| Compound | Symmetry | Theory | Absolute value of eQV_zz/h at the strontium nucleus [MHz] | Highest NQR transition frequency for Sr [MHz] | Electric field gradient Vzz at Al [×10²¹ V/m²] | Asymmetry parameter η of the Al EFG tensor | Absolute value of eQV_zz/h at the aluminum nucleus [MHz] | Highest NQR transition frequency for Al [MHz] |
|---|---|---|---|---|---|---|---|---|
| barium strontium aluminum oxide (BaSrAl4O8) | Imm2 | r2SCAN meta-GGA | 34.2 | 5.33 | -0.62 | 0.71 | 2.21 | 0.613 |